First-principles data

formula; system; theory; remark; result
reaction Co(Me-amd)2* → Co(Me-amd)* + Me-amd* on Co/Si-terminated CoSi(100); Me-amd: N,N'-dimethylacetamidinate; harmonic transition-state theory on rev-vdW-DF2; "this method missed its lab check on barriers; the barrier may be far too high, as the path may not begin at the reactant's lowest pose; DFT didn't follow the whole path"; "log10 of the forward rate constant in s⁻¹ (200 °C) -1.8; log10 of the forward rate constant in s⁻¹ (300 °C) 0.9; log10 of the forward rate constant in s⁻¹ (400 °C) 2.8; log10 of the backward rate constant in s⁻¹ (300 °C, per site at unit coverages) -1.0; log10 of the reaction probability per collision from the gas (300 °C) 0.0"
P21/c-phase ZrO2 with 3.12% of the cation sites taken by Y and 1.56% of the anion sites taken by F; stress-free, Zr31YO63F SQS supercell, one configuration; r²SCAN+rVV10; -; "mean Born effective charge of Y 3.96 e; mean Born effective charge of Zr 5.29 e; mean Born effective charge of O -2.64 e; mean Born effective charge of F -1.54 e"
gaseous WHF2; name: difluorohydridotungsten; ωB97X-D3(BJ); a ground state's spin is unsure; "Hirshfeld charge on the W atom 0.57 e; Hirshfeld charge on the H atom -0.11 e; Hirshfeld charge on each F atom -0.23 e; Hirshfeld spin population on the W atom 2.80; Hirshfeld spin population on the H atom 0.02; Hirshfeld spin population on each F atom 0.09"
pair of neutral H and Lu atoms in vacuum; for the lowest-energy unrestricted determinant found; scalar-relativistic r²SCAN; -; "net number of unpaired spins (0.07 Å apart) 2; net number of unpaired spins (0.1 Å apart) 2; net number of unpaired spins (0.125 Å apart) 2; net number of unpaired spins (0.15 Å apart) 2; net number of unpaired spins (0.2 Å apart) 2; net number of unpaired spins (0.25 Å apart) 2"